Simulation summary

| Formula | Space group | Method | Result |
|---|---|---|---|
| AgCuO₂ | R3̄m, #166 | r2SCAN meta-GGA | maximum atomic magnetic moment μ_max 0.98 Bohr magnetons; spontaneous magnetization 0.00 T; energy of the lowest non-ferromagnetic order relative to the ferromagnetic state -10 meV per magnetic atom |
| Cs₄NaBiNbO₃ | Cmc2₁, #36 | r2SCAN+rVV10 | maximum atomic magnetic moment μ_max 0.02 Bohr magnetons; spontaneous magnetization 0.00 T; Fermi-level spin polarization magnitude 0.00 % |